HSE06 hybrid DFT predicts that Bi incorporated on the Te sublattice (Bi_Te) (site 2 of 3) in Zn2SeTe in Cm (1 in 9) has a calculated largest gap near EF of 1.158 eV and a calculated gap between the highest occupied and lowest unoccupied levels of 0.000 eV. When undoped ZnSe0.5Te0.5 (alloy, F-43m) is measured, the band gap is 2.12 eV.